- amorphous InGaZnO4 of low density (5.24 g/cm³), O atom (bonded to 1 In and 2 Ga; 3.26 Å from the defect) at an O vacancy (charge +2; the missing O was bonded to 2 Ga and 2 Zn; nearest metals Zn at 1.8 Å, Zn at 2.5 Å, Ga at 2.5 Å, Ga at 2.6 Å and Zn at 3.5 Å): r2SCAN (remark: not checked against measurements; a learned potential made the glass; includes a lasting rearrangement of the glass; without the cell's charged background, about 0.2 eV higher per unit of positive charge; with the core hole its sign may differ) initial-state O 1s binding-energy shift (relative to its element's mean in the defect-free film) 0.35 eV, initial-state O 1s binding-energy shift (relative to the same atom without the defect) -0.12 eV